Calculations on a surface Ta atom (bonded to 5 N, and to F of the adsorbate; 0.6 Å below the adsorbate-free surface's top heavy atom; one of 2 alike) beside intact adsorbed BF3 on distorted form of the adsorbate-free c-TaN(100) surface (surface concentration Γ = 0.65 nm⁻²) with r2SCAN ΔSCF on r2SCAN+rVV10 geometries (remark: its lab check passed, but had no case like this; the thin slab distorts; the surface is metastable, as it has a lower form; the slab is probably too thin, so it may be 0.4 eV off) yield a core-level Ta 4f7/2 binding-energy shift (relative to the substrate's own line) of -0.07 eV, an initial-state part of the Ta 4f7/2 shift (relative to the substrate's own line) of -0.19 eV and a final-state (screening) part of the Ta 4f7/2 shift (relative to the substrate's own line) of 0.12 eV.